Relaxed structures from a DFT study of Sb on In's site in InP (F-43m)

They can include metastable forms and reference structures, such as a clean host or a free molecule. Learned potentials proposed many of the starting structures, and made any amorphous part.

A periodic cell (In127P128Sb, charge +2), relaxed in DD-r2SCAN (10.3% exact exchange):
256
Lattice="-11.784 11.784 11.784 11.784 -11.784 11.784 11.784 11.784 -11.784" pbc="T T T"
In 11.779 8.843 -8.838
P 7.365 7.363 -7.364
P 13.254 7.368 -7.368
P 10.304 10.318 -7.363
In 5.896 5.892 -5.887
In 8.833 8.84 -5.896
P 7.371 4.418 -4.412
P 4.419 7.363 -4.418
P 10.308 7.363 -4.423
P 7.362 10.314 -4.421
P 7.35 16.199 -4.433
In 14.729 5.892 -2.977
In 11.768 8.853 -2.967
In 8.831 11.79 -2.951
In 5.893 2.95 -2.941
In 2.945 5.892 -2.945
In 8.841 5.896 -2.942
In 5.887 8.84 -2.95
In 5.887 14.734 -2.937
In 2.945 17.676 -2.914
P 7.367 1.475 -1.47
P 13.252 1.487 -1.458
P 4.416 4.418 -1.473
P 10.324 4.415 -1.458
P 16.203 4.418 -1.497
P 1.475 7.366 -1.473
P 7.36 7.363 -1.475
P 13.255 7.366 -1.497
P 4.419 10.318 -1.479
P 10.307 10.315 -1.476
P 1.474 13.254 -1.468
P 7.362 13.259 -1.475
P 4.42 16.202 -1.462
P 1.471 19.151 -1.462
In 5.893 0.005 0.005
In 2.945 2.941 -0.004
In 14.788 2.917 -0.028
In 8.829 2.95 0.005
In 17.704 5.833 -0.028
In 0.009 5.889 -0.002
In 5.881 5.895 -0.002
In 11.755 5.951 -0.028
In 2.945 8.843 -0.004
In 8.816 8.853 -0.015
In 14.67 8.867 -0.028
In -0.002 11.78 0.005
In 5.887 11.789 -0.001
In 2.943 14.728 0.01
In -0.003 17.673 0.01
P 1.471 -1.472 1.476
P 7.371 -1.466 1.472
P 19.151 -1.477 1.475
P 16.203 1.449 1.473
P -1.469 1.47 1.475
P 4.416 1.472 1.473
P 10.324 1.487 1.47
P 1.476 4.417 1.471
P 7.354 4.418 1.472
P 13.275 4.438 1.492
P 16.184 7.347 1.492
P -1.463 7.367 1.472
P 4.414 7.367 1.471
P 10.286 7.366 1.473
P 1.475 10.312 1.473
P 7.36 10.314 1.475
P 4.419 13.256 1.476
P 1.47 16.201 1.477
P -1.474 19.15 1.476
In 5.896 -2.941 2.947
In 2.945 0 2.947
In 14.729 -0.032 2.947
In 20.618 0.003 2.943
In 0.009 2.944 2.944
In 5.881 2.944 2.949
In 17.704 2.917 2.887
In -2.915 5.892 2.947
In 2.945 5.892 2.947
In 8.805 5.892 2.947
Sb 14.729 5.892 2.947
In 0.009 8.841 2.949
In 5.881 8.84 2.944
In 11.755 8.867 2.887
In 2.945 11.784 2.947
In 8.841 11.781 2.943
In -0.005 14.725 2.947
In 5.896 14.725 2.946
In -2.947 17.676 2.947
In 2.945 17.676 2.947
In 8.841 0.003 2.95
In 11.755 2.917 3.006
In -2.95 11.781 2.951
P 7.365 -4.418 4.417
P 13.254 -4.423 4.422
P 4.419 -1.472 4.417
P 10.308 -1.477 4.418
P 16.204 -1.483 4.421
P 13.255 1.449 4.42
P 1.475 1.472 4.42
P 7.36 1.47 4.418
P 19.134 1.487 4.424
P -1.463 4.418 4.421
P 4.414 4.417 4.422
P 10.286 4.418 4.42
P 16.184 4.437 4.401
P 13.275 7.347 4.401
P -4.396 7.366 4.42
P 1.476 7.368 4.422
P 7.354 7.367 4.421
P -1.469 10.314 4.418
P 4.416 10.312 4.42
P 10.324 10.297 4.424
P -4.417 13.261 4.418
P 1.471 13.256 4.417
P 7.371 13.25 4.421
P -1.474 16.202 4.417
P 4.421 16.201 4.416
In 11.779 -5.892 5.897
In 8.833 -2.95 5.894
In 14.727 -2.956 5.895
In 2.943 -2.944 5.883
In -0.002 0.005 5.888
In 5.887 -0.004 5.894
In 11.768 -0.022 5.908
In 17.671 -0.009 5.888
In 2.945 2.941 5.897
In 8.816 2.931 5.908
In 14.67 2.917 5.921
In -2.938 2.95 5.888
In 11.755 5.833 5.921
In 0.009 5.895 5.895
In 5.881 5.889 5.895
In -5.864 5.951 5.921
In 2.945 8.843 5.897
In 8.829 8.834 5.888
In -2.925 8.853 5.908
In -5.878 11.806 5.908
In 0.003 11.789 5.894
In 5.893 11.78 5.888
In -2.942 14.734 5.894
In 2.948 14.728 5.883
In -0.003 17.679 5.883
P 7.367 -7.363 7.361
P 13.255 -7.363 7.366
P 4.42 -4.417 7.355
P 10.304 -4.418 7.372
P 1.474 -1.47 7.361
P 7.362 -1.475 7.368
P 13.258 -1.477 7.368
P -1.477 1.475 7.363
P 4.419 1.466 7.372
P 10.307 1.469 7.369
P 16.206 1.487 7.351
P 1.475 4.418 7.366
P 7.36 4.421 7.368
P 13.255 4.418 7.39
P -7.365 7.366 7.39
P -1.469 7.363 7.368
P 4.416 7.366 7.366
P 10.324 7.369 7.351
P -4.416 10.315 7.369
P 1.471 10.318 7.372
P 7.367 10.309 7.363
P 13.252 10.297 7.351
P -7.367 13.261 7.368
P -1.471 13.259 7.368
P 4.417 13.254 7.361
P 1.471 16.202 7.355
In 8.834 -5.896 8.842
In 5.887 -2.95 8.83
In 11.782 -2.95 8.843
In 2.941 -0.003 8.842
In 8.832 -0.006 8.844
In 14.725 0.003 8.835
In 5.887 2.945 8.843
In -0.002 2.95 8.834
In -2.95 5.896 8.835
In 2.945 5.892 8.839
In 8.841 5.888 8.835
In 0.003 8.84 8.843
In 5.893 8.834 8.834
In 11.788 8.834 8.847
In -8.835 11.781 8.835
In -2.941 11.79 8.844
In 2.949 11.787 8.842
In 8.843 11.778 8.833
In 0.004 14.734 8.83
In 5.906 14.715 8.817
In 11.768 2.931 8.86
In -5.878 8.853 8.86
P 10.315 -7.363 10.309
P 7.35 -4.415 10.326
P 4.422 -1.487 10.326
P 10.307 -1.475 10.314
P 1.474 1.477 10.309
P 7.362 1.47 10.314
P -1.48 4.418 10.305
P 4.419 4.421 10.311
P 10.308 4.421 10.316
P -4.417 7.363 10.316
P 1.471 7.363 10.311
P 7.371 7.366 10.305
P -7.367 10.314 10.316
P -1.471 10.314 10.314
P 4.417 10.307 10.309
P 10.313 10.309 10.309
P 7.368 13.254 10.308
In 8.859 -8.853 11.769
In 8.846 -2.95 11.789
In -0.016 0.022 11.769
In 5.887 0.009 11.789
In 8.833 2.945 11.789
In -2.951 2.95 11.783
In 2.943 2.956 11.782
In -5.89 5.895 11.794
In -0.005 5.892 11.78
In 5.896 5.892 11.78
In -8.836 8.841 11.794
In -2.942 8.84 11.789
In 2.948 8.828 11.782
In 8.842 8.834 11.783
In -11.781 11.78 11.783
In 0.004 11.775 11.789
In 5.906 11.762 11.769
P 7.388 -7.366 13.257
P 7.35 -1.487 13.254
P 1.471 -1.449 13.257
P -1.476 1.477 13.259
P 4.42 1.484 13.256
P 10.304 1.466 13.256
P -4.419 4.418 13.26
P 1.47 4.423 13.255
P 7.365 4.421 13.257
P -7.363 7.367 13.261
P -1.474 7.363 13.257
P 4.421 7.361 13.255
P 1.471 10.301 13.256
In 2.945 0.032 14.731
In -0.003 2.956 14.728
In 5.894 2.956 14.733
In -2.947 5.892 14.731
In 2.945 5.892 14.731
In -0.003 8.828 14.733
In 5.894 8.828 14.728
In 5.92 -2.917 14.79
P 4.419 -1.449 16.204
P 1.471 1.484 16.205
P -1.474 4.421 16.204
P 4.421 4.423 16.206
In 3.004 -2.917 17.705
In 0.004 0.009 17.672
In -2.942 2.945 17.673
In 2.948 2.956 17.679
In -5.89 5.889 17.667
P -1.471 1.47 19.147
In 0.003 2.945 20.618
P 1.471 1.466 22.089

A periodic cell (In127P128Sb, charge +1, net moment 1 μB), relaxed in DD-r2SCAN (10.3% exact exchange):
256
Lattice="-11.784 11.784 11.784 11.784 -11.784 11.784 11.784 11.784 -11.784" pbc="T T T"
In 11.784 8.837 -8.838
In 8.843 11.778 -8.84
P 7.364 7.364 -7.365
P 13.256 7.365 -7.366
P 10.312 10.309 -7.364
P 7.369 13.252 -7.36
In 5.891 5.892 -5.892
In 8.836 8.838 -5.894
In 5.891 11.777 -5.892
P 4.418 7.364 -4.419
P 10.309 7.364 -4.421
P 7.365 10.31 -4.418
P 4.423 13.252 -4.414
In 8.832 5.894 -2.951
In 14.729 5.892 -2.962
In 11.775 8.846 -2.957
In 5.891 2.948 -2.944
In 2.945 5.892 -2.946
In 5.889 8.838 -2.947
In 2.943 11.778 -2.94
In 8.835 11.786 -2.948
In 5.891 14.73 -2.939
In 2.945 17.676 -2.929
P 1.471 1.474 -1.471
P 7.363 1.473 -1.473
P 19.15 1.472 -1.474
P 4.417 4.419 -1.473
P 10.305 4.414 -1.477
P 16.203 4.418 -1.485
P 1.473 7.365 -1.473
P 7.362 7.364 -1.474
P 13.256 7.366 -1.485
P 4.419 10.309 -1.471
P 10.309 10.312 -1.474
P 1.473 13.255 -1.47
P 7.365 13.257 -1.472
P 4.419 16.202 -1.468
P 1.471 19.15 -1.468
In 0.002 -0.002 0.001
In 5.891 0.001 0.003
In 2.946 2.947 0.001
In 8.83 2.946 0.001
In 14.758 2.916 -0.03
In 0.004 5.891 -0.001
In 5.887 5.893 -0.001
In 11.753 5.921 -0.03
In 2.945 8.837 0.001
In 8.826 8.846 -0.007
In -0.001 11.782 0.003
In 5.889 11.785 0.001
In 2.944 14.729 0.005
In -0.002 17.675 0.005
P 13.216 4.379 1.433
P 1.472 -1.473 1.474
P 7.363 -1.475 1.472
P 19.15 -1.476 1.474
P -1.471 1.471 1.475
P 4.417 1.473 1.473
P 10.306 1.468 1.468
P 16.203 1.46 1.473
P 1.473 4.419 1.474
P 7.359 4.418 1.472
P -1.469 7.366 1.472
P 4.417 7.365 1.474
P 10.298 7.366 1.473
P 1.473 10.311 1.473
P 7.362 10.312 1.475
P -1.472 13.258 1.472
P 4.418 13.257 1.474
P 1.472 16.203 1.474
P -1.474 19.149 1.474
In 5.891 -2.947 2.947
In 2.945 0 2.946
In 8.832 -0.006 2.949
In 14.729 -0.017 2.946
In 0.004 2.945 2.945
In 5.887 2.945 2.948
In 17.705 2.916 2.917
In -2.93 5.892 2.946
In 2.945 5.892 2.946
In 8.821 5.892 2.946
Sb 14.729 5.892 2.946
In 0.004 8.839 2.948
In 5.887 8.839 2.945
In 11.753 8.868 2.917
In -2.941 11.789 2.949
In 2.945 11.784 2.946
In 8.832 11.79 2.944
In 0 14.731 2.947
In 5.891 14.731 2.946
In -2.947 17.676 2.946
In 2.945 17.676 2.946
In 11.753 2.916 2.975
P 7.364 -4.419 4.418
P 13.256 -4.42 4.419
P 4.418 -1.473 4.418
P 10.309 -1.476 4.418
P 16.203 -1.478 4.42
P 1.473 1.473 4.419
P 7.362 1.471 4.418
P 13.256 1.461 4.42
P -1.469 4.418 4.42
P 4.417 4.419 4.419
P 10.298 4.418 4.42
P -4.407 7.366 4.42
P 1.473 7.365 4.419
P 7.36 7.366 4.42
P -1.471 10.312 4.418
P 4.417 10.311 4.419
P 10.305 10.316 4.424
P -4.418 13.259 4.418
P 1.472 13.257 4.418
P 7.363 13.258 4.42
P -1.474 16.203 4.418
P 4.418 16.203 4.418
P 16.242 4.379 4.459
P 13.216 7.405 4.459
In 11.784 -5.893 5.892
In 14.728 -2.951 5.894
In 2.944 -2.945 5.888
In 8.836 -2.949 5.892
In -0.001 0.001 5.89
In 5.889 -0.002 5.892
In 11.776 -0.012 5.9
In -2.94 2.946 5.892
In 2.945 2.946 5.892
In 8.826 2.938 5.9
In 14.7 2.916 5.922
In -5.863 5.921 5.923
In 0.004 5.893 5.894
In 5.887 5.891 5.894
In 11.753 5.863 5.922
In -2.935 8.846 5.9
In 2.946 8.837 5.892
In 8.83 8.837 5.892
In -5.885 11.796 5.9
In 0.002 11.785 5.892
In 5.891 11.782 5.89
In -2.945 14.732 5.892
In 2.947 14.729 5.888
In -0.002 17.677 5.888
P 7.366 -7.364 7.363
P 13.256 -7.364 7.365
P 4.419 -4.418 7.361
P 10.312 -4.418 7.364
P 1.473 -1.472 7.363
P 7.365 -1.473 7.364
P 13.257 -1.476 7.367
P -1.473 1.473 7.366
P 4.419 1.474 7.364
P 10.309 1.472 7.367
P -4.415 4.414 7.37
P 1.473 4.419 7.365
P 7.362 4.42 7.367
P 13.256 4.418 7.378
P -7.365 7.366 7.378
P -1.471 7.364 7.367
P 4.417 7.365 7.365
P 10.306 7.37 7.37
P -4.418 10.312 7.367
P 1.471 10.309 7.364
P 7.363 10.311 7.366
P -7.367 13.259 7.367
P -1.474 13.257 7.364
P 4.417 13.255 7.363
P -4.421 16.202 7.364
P 1.471 16.202 7.361
In 11.786 -8.838 8.837
In 8.843 -5.894 8.833
In 5.891 -2.947 8.831
In 11.783 -2.948 8.84
In 2.943 0.005 8.833
In 8.835 -0.002 8.841
In 0 2.948 8.837
In 5.889 2.946 8.84
In 11.776 2.938 8.85
In -2.941 5.894 8.844
In 2.945 5.892 8.838
In 8.832 5.89 8.844
In 0.002 8.838 8.84
In 5.891 8.835 8.837
In 11.784 8.837 8.845
In -8.837 11.79 8.844
In -2.944 11.786 8.841
In 2.947 11.778 8.833
In 8.84 11.782 8.836
In 0 14.73 8.831
In 5.899 14.722 8.827
In -5.885 8.846 8.85
P 10.313 -7.364 10.31
P 7.369 -4.414 10.307
P 4.423 -1.469 10.307
P 10.311 -1.473 10.311
P 1.473 1.475 10.31
P 7.365 1.474 10.311
P -1.472 4.418 10.313
P 4.418 4.42 10.311
P 10.309 4.42 10.314
P -4.418 7.364 10.314
P 1.472 7.364 10.311
P 7.363 7.366 10.313
P -7.367 10.312 10.314
P -1.474 10.31 10.311
P 4.417 10.308 10.31
P 10.31 10.311 10.312
P 1.467 13.252 10.307
In 8.849 -8.846 11.777
In 5.921 -5.921 11.755
In 2.916 -2.916 11.755
In 8.844 -2.947 11.785
In -0.009 0.012 11.777
In 5.891 0.007 11.785
In -2.948 2.948 11.785
In 8.836 2.946 11.787
In 2.944 2.95 11.783
In -5.891 5.893 11.789
In 0 5.892 11.785
In 5.891 5.891 11.785
In -8.837 8.839 11.789
In -2.945 8.838 11.787
In 2.947 8.833 11.783
In 8.839 8.835 11.785
In 0 11.777 11.785
In 5.899 11.772 11.777
P 4.458 -4.38 13.218
P 7.377 -7.366 13.257
P 1.472 -1.461 13.257
P 7.369 -1.469 13.253
P -1.475 1.475 13.259
P 4.419 1.478 13.256
P -4.42 4.419 13.258
P 1.472 4.42 13.258
P 7.364 4.42 13.257
P -7.366 7.365 13.258
P -1.474 7.364 13.257
P 4.418 7.364 13.257
P 1.471 10.306 13.256
In 2.945 0.016 14.73
In -0.002 2.95 14.729
In 5.893 2.95 14.732
In -2.947 5.892 14.73
In 2.945 5.892 14.73
In -0.002 8.833 14.732
In 5.893 8.833 14.729
In 5.921 -2.916 14.759
P 4.419 -1.461 16.204
P 1.471 1.478 16.204
P -1.474 4.42 16.203
P 4.418 4.42 16.203
In 2.974 -2.916 17.707
In 0 0.007 17.676
In -2.945 2.946 17.674
In 2.947 2.95 17.678
In -5.891 5.891 17.672
P -1.474 1.474 19.15
P 1.467 -1.468 19.154

A periodic cell (In127P128Sb), relaxed in DD-r2SCAN (10.3% exact exchange):
256
Lattice="-11.784 11.784 11.784 11.784 -11.784 11.784 11.784 11.784 -11.784" pbc="T T T"
In 11.782 8.807 -8.806
In 8.806 11.783 -8.806
P 7.365 7.366 -7.365
P 10.31 10.311 -7.363
P 13.261 7.342 -7.342
P 7.342 13.262 -7.342
In 5.892 5.893 -5.893
In 11.783 5.877 -5.877
In 8.836 8.837 -5.889
In 5.877 11.784 -5.877
P 7.368 4.421 -4.421
P 13.257 4.409 -4.409
P 4.421 7.369 -4.421
P 10.311 7.364 -4.418
P 7.364 10.312 -4.418
P 4.409 13.258 -4.409
In 5.895 2.949 -2.949
In 11.782 2.94 -2.94
In 17.673 2.947 -2.947
In 2.948 5.896 -2.949
In 8.839 5.893 -2.945
In 14.729 5.891 -2.944
In 5.893 8.839 -2.945
In 11.784 8.838 -2.946
In 2.939 11.783 -2.94
In 8.837 11.784 -2.946
In 5.89 14.729 -2.944
In 2.947 17.673 -2.947
P 1.558 1.558 -1.558
P 7.364 1.474 -1.474
P 13.258 1.47 -1.47
P 19.147 1.473 -1.473
P 4.441 4.442 -1.478
P 10.31 4.418 -1.472
P 16.202 4.42 -1.472
P 1.473 7.364 -1.474
P 7.374 7.375 -1.474
P 13.256 7.365 -1.473
P 4.418 10.311 -1.472
P 10.313 10.314 -1.475
P 1.47 13.259 -1.47
P 7.365 13.256 -1.473
P 4.419 16.202 -1.472
P 1.473 19.147 -1.473
Sb -0.001 0 0
In 5.894 0 0
In 11.783 0 0
In 17.673 0 0
In 8.837 2.946 0
In 14.73 2.946 0
In 2.977 2.978 0.002
In -0.001 5.895 0
In 5.906 5.907 0.001
In 11.783 5.892 0
In 2.946 8.837 0
In 8.844 8.844 0.001
In -0.001 11.784 0
In 5.891 11.784 0
In 2.946 14.731 0
In -0.001 17.673 0
P 7.364 -1.474 1.474
P 13.258 -1.47 1.47
P 19.147 -1.473 1.474
P 4.42 1.474 1.474
P 10.308 1.47 1.47
P 16.203 1.474 1.474
P 1.473 4.421 1.474
P 7.365 4.42 1.473
P 13.257 4.418 1.472
P -1.474 7.364 1.474
P 4.419 7.366 1.473
P 10.311 7.365 1.473
P 1.47 10.309 1.47
P 7.365 10.312 1.473
P -1.471 13.259 1.47
P 4.418 13.257 1.472
P 1.473 16.204 1.474
P -1.474 19.147 1.474
P 1.558 -1.558 1.559
P -1.559 1.558 1.559
In 5.895 -2.949 2.949
In 11.782 -2.94 2.94
In 17.673 -2.947 2.948
In 8.837 0 2.947
In 14.73 0 2.947
In 5.894 2.947 2.947
In 11.784 2.94 2.94
In 17.671 2.949 2.949
In -2.949 5.896 2.949
In 2.947 5.895 2.947
In 8.838 5.891 2.945
In 14.728 5.893 2.945
In -0.001 8.837 2.946
In 5.891 8.839 2.945
In 11.783 8.838 2.947
In -2.94 11.783 2.94
In 2.939 11.785 2.94
In 8.837 11.784 2.947
In 0 14.731 2.947
In 5.892 14.729 2.945
In -2.948 17.673 2.947
In 2.948 17.672 2.949
In 2.977 0.002 2.978
In 0.001 2.978 2.978
P 7.368 -4.421 4.422
P 13.257 -4.409 4.41
P 4.441 -1.478 4.442
P 10.31 -1.472 4.419
P 16.202 -1.472 4.42
P 1.473 1.474 4.421
P 7.365 1.473 4.42
P 13.257 1.472 4.419
P -1.479 4.442 4.442
P 4.418 4.418 4.419
P 10.309 4.409 4.409
P 16.198 4.421 4.421
P -4.422 7.369 4.421
P 1.472 7.366 4.42
P 7.362 7.363 4.415
P 13.256 7.364 4.418
P -1.473 10.311 4.419
P 4.409 10.31 4.409
P 10.31 10.31 4.42
P -4.41 13.258 4.409
P 1.472 13.257 4.419
P 7.364 13.256 4.418
P -1.473 16.202 4.42
P 4.421 16.199 4.422
In 5.892 -5.893 5.893
In 11.783 -5.877 5.877
In 2.948 -2.949 5.896
In 8.839 -2.945 5.893
In 14.729 -2.944 5.891
In -0.001 0 5.895
In 5.906 0.001 5.907
In 11.783 0 5.892
In -2.949 2.949 5.896
In 2.947 2.947 5.895
In 8.838 2.945 5.891
In 14.728 2.945 5.893
In -5.893 5.893 5.893
In 0 5.907 5.907
In 5.891 5.891 5.892
In 11.784 5.877 5.877
In -2.946 8.839 5.893
In 2.944 8.839 5.891
In 8.835 8.835 5.888
In -5.878 11.783 5.877
In -0.001 11.784 5.892
In 5.877 11.784 5.877
In -2.945 14.729 5.891
In 2.945 14.728 5.893
P 13.261 -7.342 7.342
P 10.305 7.342 7.343
P 7.342 10.306 7.342
P -7.343 13.262 7.342
P 7.365 -7.366 7.366
P 4.421 -4.421 7.369
P 10.311 -4.418 7.365
P 1.473 -1.474 7.365
P 7.374 -1.474 7.375
P 13.256 -1.473 7.366
P -1.474 1.474 7.365
P 4.419 1.473 7.366
P 10.311 1.473 7.366
P -4.422 4.421 7.369
P 1.472 4.42 7.366
P 7.362 4.415 7.363
P 13.256 4.418 7.365
P -7.366 7.366 7.366
P -1.475 7.375 7.375
P 4.415 7.363 7.363
P -4.419 10.311 7.364
P 1.473 10.312 7.366
P -1.474 13.256 7.366
P 4.418 13.256 7.364
In 11.782 -8.807 8.807
In 8.836 -5.889 8.837
In 5.892 -2.945 8.84
In 11.784 -2.947 8.838
In 2.946 0 8.838
In 8.844 0.001 8.845
In -0.001 2.947 8.838
In 5.89 2.945 8.839
In 11.783 2.947 8.838
In -2.946 5.893 8.84
In 2.944 5.891 8.839
In 8.835 5.888 8.835
In -5.89 8.837 8.837
In 0 8.844 8.844
In 5.888 8.835 8.835
In 11.785 8.806 8.807
In -8.807 11.783 8.807
In -2.947 11.784 8.838
In 2.946 11.784 8.838
In 8.806 11.785 8.807
P 10.225 10.225 10.226
P 10.31 -7.363 10.311
P 7.364 -4.418 10.312
P 4.418 -1.472 10.311
P 10.313 -1.475 10.314
P 1.469 1.47 10.309
P 7.365 1.473 10.312
P -1.473 4.419 10.311
P 4.409 4.409 10.31
P 10.31 4.42 10.311
P 7.342 7.342 10.306
P -4.419 7.364 10.312
P 1.473 7.366 10.312
P -7.364 10.311 10.311
P -1.476 10.314 10.314
P 4.419 10.31 10.31
In 8.806 -8.807 11.783
In 5.877 -5.877 11.784
In 2.939 -2.94 11.783
In 8.837 -2.947 11.784
In -0.001 0 11.784
In 5.891 0 11.784
In -2.94 2.94 11.783
In 2.939 2.94 11.785
In 8.837 2.947 11.784
In -5.878 5.877 11.784
In -0.001 5.892 11.784
In 5.877 5.877 11.785
In -8.807 8.807 11.783
In -2.947 8.838 11.785
In 2.946 8.838 11.784
In 8.806 8.806 11.786
P 7.342 -7.342 13.262
P 4.409 -4.409 13.258
P 1.469 -1.47 13.259
P 7.365 -1.473 13.256
P -1.471 1.47 13.259
P 4.418 1.472 13.258
P -4.41 4.409 13.258
P 1.471 4.419 13.258
P 7.364 4.418 13.257
P -7.343 7.342 13.262
P -1.474 7.366 13.257
P 4.418 7.364 13.257
In 5.89 -2.945 14.729
In 2.946 0 14.731
In 0 2.946 14.731
In 5.892 2.945 14.729
In -2.945 5.891 14.73
In 2.945 5.893 14.729
P 4.419 -1.473 16.202
P 1.473 1.474 16.204
P -1.473 4.42 16.203
P 4.421 4.421 16.199
In 2.946 -2.947 17.674
In -0.001 0 17.674
In -2.948 2.947 17.674
In 2.948 2.949 17.672
P 1.473 -1.474 19.147
P -1.474 1.473 19.147
